Calculated properties

H-Si(110) surface with each top Si atom singly terminated, etch step (*Si)(*SiH)Si(OH)2 + H2O(g) + NH3(g) → (*SiH)Si(OH)3 + *SiH + NH3(g) (H2O breaking the Si-Si back bond, with NH3 as the proton's relay; once the site has reacted with 1 H2O), 1.25 nm² cell by HSE06-D3(BJ)//r2SCAN+rVV10 with a CCSD(T) cluster correction (remark: r2SCAN+rVV10 missed its lab check on barriers; the saddle covers only part of the step) → activation barrier (from the adsorbed state) 0.63 eV, transition-state energy (relative to the separated reactants) -0.26 eV, reverse barrier (from the adsorbed products) 1.37 eV